First-principles data

- TiTa4Nb3 in Pmmm: r2SCAN ρλ figure of merit along the worst transport axis 10.4 ×10⁻¹⁶ Ω m²
- ordered Zr2Sn0.5Ge0.5C in P-6m2: r2SCAN ρλ figure of merit along the worst transport axis 67.0 ×10⁻¹⁶ Ω m²